MACE-MPA-0 (machine-learned potential) predicts that a neutral In vacancy (site 2 of 2) in In3AlSb4 (space group Amm2) (32-atom cell, from the pure elements) has a ΔEf of 1.33 eV.
PBEsol gives a neutral Ti vacancy (site 2 of 4) in Ti2CuAl (space group P3m1) (32-atom cell, from the pure elements) a ΔEf of 1.69 eV.
LDA predicts that neutral interstitial Te in ordered Cd0.5Zn0.5Te (space group R3m) (biaxially strained by -3% in the (0001) plane ({111} in cubic notation), cell of 28 atoms, elemental reference states) (remark: doubtful: it includes the strain energy of another functional's geometry) has a ΔEf of 1.79 eV.
HSE06 gives a neutral missing Sr atom in Sr2Au6AgZn (space group C2/m) (vs. pure elements, 30 atoms/cell) (remark: doubtful: it includes the strain energy of another functional's geometry) a ΔEf of 3.13 eV.
r2SCAN predicts that neutral Mo on the W site (site 1 of 3) in ordered W0.875Mo0.125 (space group R-3m) (32-atom simulation cell, W-rich chemical potentials) has a ΔEf of 0.01 eV.
optB88-vdW gives a neutral Ag-on-Se antisite (4-fold site) in Ba2Ag2Se3 (space group P-1) (28-atom cell, from the pure elements) (remark: doubtful: it includes the strain energy of another functional's geometry) a ΔEf of 3.31 eV.
HSE06 predicts that a neutral missing Sn atom in HfSnO4 (space group I-4m2) (vs. pure elements, 30 atoms/cell) (remark: doubtful: it includes the strain energy of another functional's geometry) has a ΔEf of 12.19 eV.
MACE-MPA-0 (machine-learned potential) predicts that neutral interstitial Zr in LaZrGe (space group P4/nmm) (vs. pure elements, 24 atoms/cell) has a ΔEf of 2.01 eV.